DFT results

Formula, Symmetry, Functional, Remark, Result
CsCl-type AlRh, -, PBE, doubtful, average band velocity magnitude at EF 5.030 10⁵ m/s
C₂HfN₂Zr₃, "Cm, no. 8", PET-MAD-S 1.6 (machine-learned potential), -, polycrystalline shear modulus in the Voigt-Reuss-Hill approximation 159.5 GPa; polycrystalline Young's modulus (Hill) 386.1 GPa